DFT results

r²SCAN+rVV10//rev-vdW-DF2 gives CO2_ads on ruthenium (10-15) (remark: the same calculation in rev-vdW-DF2 missed its lab check) an adsorption energy (negative values indicate binding) of -1.48 eV and an energy of formation from H2O(g), CH4(g) and H2(g) of 0.84 eV.
r²SCAN+rVV10 predicts that ethylenediamine adsorbed on α-cristobalite SiO2(101) with 4.9 single silanols per nm² (molecular adsorption, coverage 0.61 nm⁻²) (remark: this method missed its lab check) has an E_ads (negative for stable adsorption) of -1.16 eV.
rev-vdW-DF2 predicts that GaEt3 adsorbed on bare W(110) (molecular adsorption, coverage 0.88 nm⁻²) (remark: the same calculation in r2SCAN+rVV10 missed its lab check; at best metastable, as a reacted form is lower in r2SCAN+rVV10) has an E_ads (negative for stable adsorption) of -2.07 eV.
HSE06-D3//r²SCAN+rVV10 predicts that iPrOH adsorbed on bare monoclinic HfO2(-111) (molecular adsorption, coverage 0.76 nm⁻²) has an E_ads (negative for stable adsorption) of -1.65 eV.
r²SCAN+rVV10 gives CHF3 adsorbed on Mo(110), with half a layer of O in threefold hollows (2×1) (coverage 0.89 per nm², intact) (remark: not checked against measurements) an E_ads (negative for stable adsorption) of -0.37 eV.
r²SCAN+rVV10 in VASP gives Ru(EtCp)2 adsorbed on a free monolayer of WSe2 (molecular adsorption, coverage 0.66 nm⁻²) (remark: not checked against measurements) an E_ads (negative for stable adsorption) of -0.67 eV.
ωB97M-V//r²SCAN+rVV10 predicts that HfCl4 adsorption on SH- and H-covered Ge(100)-2×1, one SH and one H per dimer, all SH on the same side of the row (molecular adsorption, coverage 0.78 nm⁻²) (remark: not checked against measurements) has an E_ads (negative for stable adsorption) of -1.03 eV.
RPBE-D3//r²SCAN+rVV10 predicts that Hf(NEtMe)4 adsorbed on bare β-Ga2O3(010) (molecular adsorption, coverage 0.49 nm⁻²) (remark: not checked against measurements; partly dissociated, with a bond stretched by over 18%; the surface is metastable, as it has a lower form; a bond of the surface opens) has an E_ads (negative for stable adsorption) of -4.03 eV.
HSE06-D3//r²SCAN+rVV10 predicts that O3 adsorbate on a bare hexagonal La2O3(0001) slab (molecular adsorption, coverage 0.83 nm⁻²) has an E_ads (negative for stable adsorption) of -1.05 eV.
rev-vdW-DF2//r²SCAN+rVV10 gives RuCp2 adsorbed on Si0.5Ge0.5(100), with OH on each dimer's Si and H on its Ge, on alternate sides of the row (molecular adsorption, coverage 0.82 nm⁻²) (remark: not checked against measurements; one random arrangement of the alloy) an E_ads (negative for stable adsorption) of -0.72 eV.
RPBE-D3//r²SCAN+rVV10 gives AlCl3 on a Si(100)-(2×1) slab whose dimer atoms each carry one H (molecular adsorption, coverage 0.85 nm⁻²) (remark: not checked against measurements; counts from the monomer, though the vapour can be largely dimers) an E_ads (negative for stable adsorption) of -0.66 eV.
r²SCAN+rVV10//rev-vdW-DF2 predicts that SiHF3/NiSi(010) (Ni/Si-terminated, axis convention b < a < c) (remark: the same calculation in rev-vdW-DF2 missed its lab check; some starts fell apart, so it may be short-lived) has an adsorption energy (negative values indicate binding) of -0.59 eV and an energy of formation from HF(g), SiH4(g) and H2(g) of -4.75 eV.
r²SCAN+rVV10 predicts that P(NMe2)3 adsorbed on bare Cu(111) (coverage 1.14 per nm², intact) (remark: this method missed its lab check) has an E_ads (negative for stable adsorption) of -1.73 eV.
rev-vdW-DF2//r²SCAN+rVV10 gives AlMe2Cl adsorbed on amorphous Si3N4 with 4.3 NH2 and 4.3 NH per nm² (molecular adsorption, coverage 0.86 nm⁻²) (remark: not checked against measurements; one small patch, and a learned potential made the glass; counts from the monomer, though the vapour can be largely dimers; the surface is metastable, as it has a lower form) an E_ads (negative for stable adsorption) of -1.81 eV.
r²SCAN+rVV10 predicts that Ru(EtCp)2 adsorbed on a free monolayer of MoS2, with one top S in 16 missing (molecular adsorption, coverage 0.72 nm⁻²) (remark: not checked against measurements; the gap nearly closes, so it's sensitive to the cell and method) has an E_ads (negative for stable adsorption) of -0.81 eV.
r²SCAN+rVV10 gives MoO2Cl2 adsorbed on the bare (111) facet of Ir (molecular adsorption, coverage 0.98 nm⁻²) (remark: this method missed its lab check; partly dissociated, with a bond stretched by over 18%; at best metastable, as a reacted form is lower in r2SCAN+rVV10) an E_ads (negative for stable adsorption) of -2.33 eV.
r²SCAN+rVV10//rev-vdW-DF2 gives CH3_ads on platinum (111) (remark: the same calculation in rev-vdW-DF2 missed its lab check) an adsorption energy (negative values indicate binding) of -2.24 eV and a formation energy ΔEf with respect to gaseous CH4 and H2 of 0.10 eV.
rev-vdW-DF2//r²SCAN+rVV10 predicts that N2H4/AlN(0001) with NH2 and NH3 on the top-layer Al atoms in a 3:1 ratio (molecular adsorption, coverage 1.00 nm⁻²) (remark: not checked against measurements; the slab has an unscreened polarization field) has an E_ads (negative for stable adsorption) of -0.35 eV.
RPBE-D3//r²SCAN+rVV10 gives iPrCpH adsorbed on hydroxylated α-Al2O3(0001), with 15.3 bridging OH per nm² (molecular adsorption, coverage 0.73 nm⁻²) (remark: not checked against measurements) an E_ads (negative for stable adsorption) of -0.83 eV.
RPBE-D3//r²SCAN+rVV10 gives adsorbed atomic Cl on substrate-free monolayer WS2 (coverage of 0.72 nm⁻²) (remark: not checked against measurements) an E_ads (negative for stable adsorption) of -0.84 eV and an E_ads (vs. ½ Cl2) of 0.46 eV.
r²SCAN+rVV10 gives RuCp2 adsorbed on hydroxylated anatase TiO2(001), with 4.7 terminal OH per nm² (molecular adsorption, coverage 0.78 nm⁻²) (remark: not checked against measurements; the real surface's reconstruction is left out) an E_ads (negative for stable adsorption) of -0.78 eV.
ωB97M-V//r²SCAN+rVV10 predicts that H2 adsorbed on fluorinated bixbyite In2O3(111), with 10.1 F per nm² (coverage 0.56 per nm², intact) (remark: not checked against measurements; one of several forms of this termination) has an E_ads (negative for stable adsorption) of -0.19 eV.
optB88-vdW//rev-vdW-DF2 predicts that adsorbed TaCl4 on Si-terminated TaSi2(10-12) (remark: the same calculation in rev-vdW-DF2 missed its lab check; some starts fell apart, so it may be short-lived) has an adsorption energy (negative values indicate binding) of -2.40 eV and a formation energy with Ta(s), HCl(g) and H2(g) as reference states of -4.98 eV.
RPBE//rev-vdW-DF2 predicts that HCl adsorbed on Rh(111) precovered with 7.0 Cl per nm² (1.01 nm² cell) (remark: the same calculation in rev-vdW-DF2 missed its lab check on clean surfaces) has an adsorption energy (negative values indicate binding) of 0.06 eV.
optB88-vdW//rev-vdW-DF2 predicts that HI* on the Si-terminated hexagonal MoSi2(10-11) surface (remark: the same calculation in rev-vdW-DF2 missed its lab check; some starts fell apart, so it may be short-lived) has an adsorption energy (negative values indicate binding) of -0.36 eV.
RPBE//rev-vdW-DF2 predicts that Al(CH2CHCH2)(CH3)2/NiAl(110) with mixed Al/Ni termination (remark: the same calculation in rev-vdW-DF2 missed its lab check) has an adsorption energy (negative values indicate binding) of 0.03 eV and a formation energy with Al(s), CH4(g) and H2(g) as reference states of 5.06 eV.
rev-vdW-DF2//r²SCAN+rVV10 gives CH2F2 adsorbed on bare monoclinic ZrO2(-111) (coverage 0.75 per nm², intact) (remark: not checked against measurements) an E_ads (negative for stable adsorption) of -0.64 eV.
vdW-DF2 predicts that MoF6 adsorbed on Co(0001), with a full layer of H in fcc hollows (coverage 1.19 per nm², intact) (remark: not checked against measurements) has an E_ads (negative for stable adsorption) of -0.66 eV.
HSE06-D3//r²SCAN+rVV10 gives BCl3 adsorbed on fluorinated bixbyite Y2O3(111) with 3.1 bridging F per nm² (molecular adsorption, coverage 0.52 nm⁻²) (remark: not checked against measurements) an E_ads (negative for stable adsorption) of -3.24 eV.
r²SCAN+rVV10 predicts that SiH3(NEt2) adsorbed on TiN(111), with a full layer of NH in the places of the next N (coverage 1.08 per nm², intact) (remark: not checked against measurements; an idealized termination) has an E_ads (negative for stable adsorption) of -0.59 eV.
r²SCAN+rVV10 gives HfCl4(ads) on bare β-phase Mo2N(001) (molecular adsorption, coverage 0.69 nm⁻²) (remark: this method missed its lab check; the surface is metastable, as it has a lower form) an E_ads (negative for stable adsorption) of -4.07 eV.
r²SCAN+rVV10//rev-vdW-DF2 gives Al(C2H5)2F adsorbed on Al/Ir-terminated IrAl(110) (remark: the same calculation in rev-vdW-DF2 missed its lab check) an adsorption energy (negative values indicate binding) of -2.64 eV and a ΔE_form (ref. Al(s), CH4(g), HF(g), H2(g)) of -0.82 eV.